Crystal; Space group; Method; Result
TaAlGe; F222; DFT-r2SCAN; "elastic constant (C11) 322 GPa; elastic constant (C12) 44.8 GPa; elastic constant (C13) 105 GPa; elastic constant (C22) 332 GPa; elastic constant (C23) 34.9 GPa; elastic constant (C33) 413 GPa"
La₈RuIn₂; C2/m, #12; DFT-r2SCAN; "colour CIELAB (L*) 82; colour CIELAB (a*) -1; colour CIELAB (b*) -1; colour CIELAB (C*) 1"